crystal, case, method, remark, result
"Sb_Mg-doped MgZnO₂ (Pmc21) at 6.25% site fraction, 1.3×10²¹ Sb/cm³", "ordered alloy, charge-neutral dopants repeated periodically, cell at the pristine-host r2SCAN lattice, dopant site symmetry m (Cs), spin-orbit omitted", TASK on r2SCAN geometries, "the same calculation in HSE06 missed its lab check; another form is close in energy, and other methods may prefer it", Burstein–Moss shift of the undoped host at the same electron concentration in the rigid-band approximation 1.032 eV; optical effective mass for the same electron doping modeled by a rigid Fermi-level shift in the undoped host 0.515 mₑ; unscreened plasma energy of the undoped host in the rigid-band approximation at the same electron concentration 1.88 eV
"In-doped Zn₂SnO₄ (P₄₁₂₂), 6.25% In_Zn, 1.5×10²¹ cm⁻³", "neutral impurity under periodic boundary conditions, site surrounded by 6 O, site-symmetry group 2, cell held at the undoped r2SCAN lattice, without spin-orbit coupling", TASK on r2SCAN geometries, "the same calculation in HSE06 missed its lab check; another form is close in energy, and other methods may prefer it", Burstein–Moss shift of the undoped host at the same electron concentration in the rigid-band approximation 1.284 eV; optical effective mass for the same electron doping modeled by a rigid Fermi-level shift in the undoped host 0.487 mₑ; unscreened plasma energy of the undoped host in the rigid-band approximation at the same electron concentration 2.09 eV
Cd-site-doped CdTe (F-43m) with 9.0×10²⁰ Na atoms per cm³ (6.25% of that sublattice), "periodic impurity array (q = 0), undoped r2SCAN+rVV10 latt. params., w/o SOC", TASK on r2SCAN geometries, the same calculation in HSE06 missed its lab check, "Burstein–Moss shift ΔEBM (undoped host, rigid bands, same hole concentration) 0.362 eV; plasma effective mass of holes (undoped host, rigid bands, same carrier density) 0.640 mₑ; unscreened plasma energy of the undoped host in the rigid-band approximation at the same hole concentration 1.39 eV"
CdTe (F-43m) with Cu on 6.25% of the Cd sites (9.0×10²⁰ cm⁻³), "periodic array of neutral dopants, at the undoped r2SCAN+rVV10 lattice, no spin-orbit coupling", TASK on r2SCAN geometries, the same calculation in HSE06 missed its lab check, "Burstein–Moss shift ΔEBM (undoped host, rigid bands, same hole concentration) 0.362 eV; plasma effective mass of holes (undoped host, rigid bands, same carrier density) 0.640 mₑ; unscreened plasma energy of the undoped host in the rigid-band approximation at the same hole concentration 1.39 eV"
"In-doped Zn₂SnO₄ (P₄₁₂₂), 12.5% In_Zn, 3.1×10²¹ cm⁻³", "neutral impurity under periodic boundary conditions, site surrounded by 4 O, site-symmetry group 2, cell held at the undoped r2SCAN lattice, without spin-orbit coupling", HSE06 on r2SCAN geometries, "this method missed its lab check; another form is close in energy, and other methods may prefer it", Burstein–Moss shift of the undoped host at the same electron concentration in the rigid-band approximation 1.940 eV; optical effective mass for the same electron doping modeled by a rigid Fermi-level shift in the undoped host 0.567 mₑ; unscreened plasma energy of the undoped host in the rigid-band approximation at the same electron concentration 2.74 eV
"zinc-doped γ-InSe, R3m, with Zn substituting for 3.12% of the In atoms (5.3×10²⁰ /cm³)", "bulk layered crystal, periodic neutral dopants, site beside 3 Se and 1 In (lower half of its layer, along z), undoped r2SCAN+rVV10 lattice, site symmetry 3m, no SOC", r2SCAN on r2SCAN+rVV10 geometries, "the same calculation in HSE06 missed its lab check; another form is close in energy, and other methods may prefer it", "Burstein–Moss shift ΔEBM (undoped host, rigid bands, same hole concentration) 0.611 eV; plasma effective mass of holes (undoped host, rigid bands, same carrier density) 0.548 mₑ; unscreened plasma energy of the undoped host in the rigid-band approximation at the same hole concentration 1.16 eV"
InAs (F-43m) at 6.25% Sn occupancy of the As site (1.1×10²¹ Sn atoms per cm³), "periodic impurity array (q = 0), undoped r2SCAN+rVV10 latt. params., w/o SOC", TASK on r2SCAN geometries, the same calculation in HSE06 missed its lab check, upward shift of the absorption onset energy 0.367 eV
crystalline germanium (Fd-3m) with 6.8×10²⁰ cm⁻³ of magnesium impurities occupying 1.56% of the lattice sites, "neutral dopants in a periodic supercell, undoped r2SCAN lattice parameters, without SOC, CBM taken at L", DFT (r2SCAN), the same calculation in HSE06 missed its lab check, "Burstein–Moss shift ΔEBM (undoped host, rigid bands, same hole concentration) 0.923 eV; plasma effective mass of holes (undoped host, rigid bands, same carrier density) 0.316 mₑ; unscreened plasma energy of the undoped host in the rigid-band approximation at the same hole concentration 2.44 eV"
ZnTe (F-43m) with I on 6.25% of the Te sites (1.1×10²¹ cm⁻³), "periodic array of neutral dopants, at the undoped r2SCAN+rVV10 lattice, no spin-orbit coupling", LAK on r2SCAN geometries, the same calculation in HSE06 missed its lab check, Burstein–Moss shift of the undoped host at the same electron concentration in the rigid-band approximation 0.635 eV; optical effective mass for the same electron doping modeled by a rigid Fermi-level shift in the undoped host 0.290 mₑ; unscreened plasma energy of the undoped host in the rigid-band approximation at the same electron concentration 2.30 eV
ZnSe (F-43m) with Li on 3.12% of the Zn sites (6.9×10²⁰ cm⁻³), "periodic array of neutral dopants, at the undoped r2SCAN lattice, no spin-orbit coupling", LAK on r2SCAN geometries, the same calculation in HSE06 missed its lab check, upward shift of the absorption onset energy 0.315 eV; hole optical mass 0.742 mₑ; unscreened free-carrier plasma energy 1.13 eV
ZnO (P63mc) with H on 1.39% of the O sites (5.9×10²⁰ cm⁻³), "periodic array of neutral dopants, at the undoped r2SCAN lattice, no spin-orbit coupling", TASK on r2SCAN geometries, the same calculation in HSE06 missed its lab check, Burstein–Moss shift of the undoped host at the same electron concentration in the rigid-band approximation 0.882 eV; optical effective mass for the same electron doping modeled by a rigid Fermi-level shift in the undoped host 0.398 mₑ; unscreened plasma energy of the undoped host in the rigid-band approximation at the same electron concentration 1.43 eV